Computed values

Ta2CoB2 (space group Immm) | r2SCAN | maximum local magnetic moment 0.66 Bohr magnetons | saturation magnetization 0.00 T | magnitude of the spin polarization at the Fermi level 0.00 % | E(lowest non-FM order) − E(FM) -12 meV per magnetic atom
OsGa7Cu8O16 (space group P1, triclinic) | r2SCAN (remark: the magnetic order is undecided) | maximum local magnetic moment 0.19 Bohr magnetons | saturation magnetization 0.03 T | E(lowest non-FM order) − E(FM) -1 meV per magnetic atom
MgCdZnMnTi4O12 (space group P1) | r2SCAN+U | maximum local magnetic moment 4.16 Bohr magnetons | saturation magnetization 0.00 T | E(lowest non-FM order) − E(FM) -1 meV per magnetic atom
FeLa3O6 (space group Cmc21, orthorhombic) | r2SCAN+U | maximum local magnetic moment 3.74 Bohr magnetons | saturation magnetization 0.37 T | E(lowest non-FM order) − E(FM) 1 meV per magnetic atom
VNb4Si3 (space group I4/mcm, tetragonal) | r2SCAN (remark: the magnetic order is undecided) | maximum local magnetic moment 0.40 Bohr magnetons | saturation magnetization 0.00 T | magnitude of the spin polarization at the Fermi level 0.00 % | E(lowest non-FM order) − E(FM) -1 meV per magnetic atom
UNi5 (space group F-43m) | r2SCAN | maximum local magnetic moment 0.81 Bohr magnetons | saturation magnetization 0.02 T | magnitude of the spin polarization at the Fermi level 68 % | E(lowest non-FM order) − E(FM) 11 meV per magnetic atom
Ga15MnCu16Se24S8 (space group P1, triclinic) | r2SCAN | maximum local magnetic moment 4.07 Bohr magnetons | saturation magnetization 0.04 T | magnitude of the spin polarization at the Fermi level 68 % | E(lowest non-FM order) − E(FM) 6 meV per magnetic atom
GdWSi (space group P4/nmm) | r2SCAN | maximum local magnetic moment 7.23 Bohr magnetons | saturation magnetization 1.49 T | magnitude of the spin polarization at the Fermi level 19 % | E(lowest non-FM order) − E(FM) 7 meV per magnetic atom
RePd15Se32 (space group P-1, triclinic) | r2SCAN | maximum local magnetic moment 1.09 Bohr magnetons | saturation magnetization 0.02 T | magnitude of the spin polarization at the Fermi level 38 % | E(lowest non-FM order) − E(FM) 4 meV per magnetic atom
CrK2O3 (space group C2/c, monoclinic) | r2SCAN (remark: the magnetic order is undecided) | maximum local magnetic moment 1.54 Bohr magnetons | saturation magnetization 0.25 T | E(lowest non-FM order) − E(FM) 0.0 meV per magnetic atom
Cu2GdLiP2 (space group P-3m1, trigonal) | r2SCAN (remark: the magnetic order is undecided) | maximum local magnetic moment 7.01 Bohr magnetons | saturation magnetization 0.90 T | magnitude of the spin polarization at the Fermi level 64 % | E(lowest non-FM order) − E(FM) 2 meV per magnetic atom
RhAl31Sb8As24 (space group R3m) | r2SCAN+rVV10 | maximum local magnetic moment 0.74 Bohr magnetons | saturation magnetization 0.00 T | E(lowest non-FM order) − E(FM) -13 meV per magnetic atom
Cr8HfMo7F48 (space group R-3) | r2SCAN+U (remark: the magnetic order is undecided) | maximum local magnetic moment 2.51 Bohr magnetons | saturation magnetization 0.06 T | magnitude of the spin polarization at the Fermi level 100 % | E(lowest non-FM order) − E(FM) -10 meV per magnetic atom
Cu15Mg8GeO32 (space group P1) | r2SCAN+U (remark: the magnetic order is undecided) | maximum local magnetic moment 0.67 Bohr magnetons | saturation magnetization 0.02 T | E(lowest non-FM order) − E(FM) -1 meV per magnetic atom
FeLi3HP2O8 (space group P-1, triclinic) | r2SCAN+U | maximum local magnetic moment 3.45 Bohr magnetons | saturation magnetization 0.00 T | E(lowest non-FM order) − E(FM) -1 meV per magnetic atom
Ga9Mn3Ge (space group P63/mmc, hexagonal) | r2SCAN | maximum local magnetic moment 3.03 Bohr magnetons | saturation magnetization 0.00 T | magnitude of the spin polarization at the Fermi level 0.00 % | E(lowest non-FM order) − E(FM) -72 meV per magnetic atom